With LDA, we obtain for a rock salt LaSe(1 1 0) slab (Fm$\bar{3}$m, no. 225) (film thickness 6.3 Å) a DOS within ~0.2 eV of E$_{F}$ of 0.600 states/eV per atom.
With r²SCAN+rVV10, we obtain for a (110) film of MnNi2Si (about 8 Å thick, with Fe for the outermost Mn) a DOS within ~0.2 eV of E$_{F}$ of 0.637 states/eV per atom, a spin polarisation near the Fermi level of -39.73 % and a largest on-site spin moment of 3.669 μB.